Task: estimate the r²SCAN result for orthorhombic V$_2$RhIr [Cmmm].
Answer: formation energy -0.49 eV per atom

Task: estimate the r²SCAN result for cubic NbCoNiGa [F$\bar{4}$3m].
Answer: colour CIELAB (L*) 74, colour CIELAB (a*) 1, colour CIELAB (b*) -4 and colour CIELAB (C*) 4

Q: What does r²SCAN give for La2Mn3Si5 [P-1]?
A: The states at the Fermi level is 0.49 per eV per atom.

Task: estimate the r²SCAN result for trigonal LiLaMg$_2$Ge$_2$ [P$\bar{3}$m1].
Answer: mean Bader basin volume (Li) 3.9 Å³, mean Bader basin volume (La) 24.2 Å³, mean Bader basin volume (Mg) 7.3 Å³ and mean Bader basin volume (Ge) 43.2 Å³

Q: What does r2SCAN+U give for monoclinic Sr$_2$CrAmO$_6$ [P2$_1$/c]?
A: The magnetic moment is 0.70 μB per atom.

Q: What does r²SCAN give for rhombohedral LaMg$_2$Ni$_9$ [R$\bar{3}$m]?
A: The states at the Fermi level is 0.67 per eV per atom.

Task: estimate the r²SCAN result for orthorhombic Mg$_8$In$_2$Ga$_3$ [Cmmm].
Answer: permittivity at 633 nm (ε1) -11 and permittivity at 633 nm (ε2) 29

Task: estimate the r2SCAN+rVV10 result for tetragonal Ba$_2$MgAg$_3$Bi$_4$ [P$\bar{4}$m2].
Answer: absorption of a small sphere in water (400 to 700 nm) 12 μm²/μm³ and absorption of a small sphere in water (700 to 1350 nm) 8.1 μm²/μm³

Q: What does r²SCAN give for HfMnAl2 [P4/mmm]?
A: The field gradient Vzz (Hf) is 9.62 ×10²¹ V/m², the field gradient's asymmetry (Hf) is 0.30, the quadrupole coupling size (Hf) is 784 MHz, the highest NQR line (Hf) is 166 MHz, the field gradient Vzz (Mn) is 6.36 ×10²¹ V/m² and the field gradient's asymmetry (Mn) is 0.07.

Q: What does r2SCAN+rVV10 give for orthorhombic La$_2$YMgTe$_5$ [Cmc2$_1$]?
A: The mean Bader charge (La) is 1.68 e, the mean Bader charge (Y) is 1.77 e, the mean Bader charge (Mg) is 1.59 e and the mean Bader charge (Te) is -1.34 e.

Q: What does r2SCAN+rVV10 give for tetragonal AuGe$_2$Te$_4$ [P$\bar{4}$2m]?
A: The nearest neighbours (Au–Te) is 2.69 Å and the nearest neighbours (Ge–Te) is 2.70 Å.

Q: What does r2SCAN+rVV10 give for orthorhombic Ba$_2$LaMnTe$_5$ [Cmc2$_1$]?
A: The mean Bader basin volume (Ba) is 28.5 Å³, the mean Bader basin volume (La) is 23.7 Å³, the mean Bader basin volume (Mn) is 16.1 Å³ and the mean Bader basin volume (Te) is 46.2 Å³.

Q: What does r²SCAN give for rhombohedral W$_2$Be$_{17}$ [R$\bar{3}$m]?
A: The plasma frequency is 3.97 eV, the rms Fermi velocity is 4.41 ×10⁵ m/s, the resistivity times mean free path is 15.5 ×10⁻¹⁶ Ω m², the lowest plasma frequency is 3.87 eV, the highest plasma frequency is 4.16 eV and the resistivity times mean free path along best axis is 14.8 ×10⁻¹⁶ Ω m².

Task: estimate the r2SCAN+rVV10 shifted to the HSE06 gap result for triclinic C$_{10}$H$_{15}$N$_3$OS [P$\bar{1}$].
Answer: onset of direct absorption at 1 per μm 4.20 eV, computed onset above band gap 0.09 eV, onset of direct absorption at 10 per μm 4.34 eV, direct absorption at 589 nm 0.00 per μm and efficiency of an ideal solar cell 0.5 μm thick by direct absorption 0.0 %

Task: estimate the r²SCAN result for tetragonal TaCo$_2$Pd [P4/mmm].
Answer: electrons per atom (filled shells, Ta 5d) 4.0, band centre from the Fermi level (filled shells, Ta 5d) -3.57 eV, electrons per atom (filled shells, Co 3d) 7.9, band centre from the Fermi level (filled shells, Co 3d) -2.11 eV, electrons per atom (filled shells, Pd 4d) 9.1 and band centre from the Fermi level (filled shells, Pd 4d) -4.56 eV

Task: estimate the r2SCAN+rVV10 result for cubic Cs$_2$InAlCl$_6$ [Fm$\bar{3}$m].
Answer: nearest neighbours (Al–Cl) 2.33 Å, nearest neighbours (In–Cl) 2.97 Å and nearest neighbours (Cs–Cl) 3.77 Å

Task: estimate the r2SCAN+U+rVV10 result for monoclinic RbAgMoBr$_6$ [C2/c].
Answer: magnetic moment 0.00 μB per atom

Task: estimate the r²SCAN result for La2CuPN [P21/m].
Answer: mean interband ε2 from 800 to 2500 nm 13

Q: What does r²SCAN give for InNbS2 [P63/mmc]?
A: The reflectance (450 nm) is 47 %, the reflectance (550 nm) is 42 %, the reflectance (633 nm) is 36 % and the reflectance (650 nm) is 36 %.

Q: What does r2SCAN+rVV10 give for Cs2Pm2PuS6 [C2/m]?
A: The electron density of states mass is 16 m_e, the effective density of conduction states at 300 K is 1.6e+21 per cm³, the distance to the next conduction band of its spin is 0.18 eV, the hole mass is 2.5 m_e, the hole density of states mass is 2.6 m_e and the effective density of valence states at 300 K is 1e+20 per cm³.

Task: estimate the r²SCAN result for Ba2Pt6ZnSn [C2/m].
Answer: nearest neighbours (Pt–Zn) 2.57 Å, nearest neighbours (Pt–Sn) 2.63 Å and nearest neighbours (Ba–Pt) 3.28 Å

Task: estimate the r²SCAN result for hexagonal TiNbAl [P6$_3$/mmc].
Answer: reflectance (450 nm) 56 %, reflectance (550 nm) 55 %, reflectance (633 nm) 57 % and reflectance (650 nm) 57 %

Task: estimate the r2SCAN+rVV10 result for triclinic GeAsP [P1].
Answer: hole density of states mass 0.94 m_e, effective density of valence states at 300 K 2.3e+19 per cm³ and distance to the next valence band 0.74 eV

Task: estimate the HSE06 result for BaAg2GeSe2S2 [C2].
Answer: computed band gap 1.24 eV